DFT results

Si(001)-2×1 surface without adsorbates, band of the antisymmetric Si-H stretch of SiH2 bonded to Si (mixed with the Si-H stretch of SiH2 bonded to Ge and Si; one mode per cell) at the reacting site after the step Si2H6(g) → Si2H5* + H* (at the two atoms of one dimer (bare Si and bare Ge)), 2.4 nm² cell / rev-vdW-DF2 (remark: not checked against measurements; the product may have lower forms) / infrared intensity (per cell, field normal to the surface): 42 km/mol